Calculated properties

With r2SCAN, we obtain for RbHg<sub>2</sub>F<sub>8</sub> [P-1] a computed fundamental gap including spin–orbit effects of 0.00 eV.

Calculations on WRu4Al3 [I4/mmm] with r2SCAN yield a computed fundamental gap including spin–orbit effects of 0.00 eV.

Calculations on SbP5O14 [Pnma] with HSE06 yield a computed fundamental gap including spin–orbit effects of 6.18 eV.

Calculations on Y6IrAs2 [P-62m] with r²SCAN+rVV10 yield a computed fundamental gap including spin–orbit effects of 0.00 eV.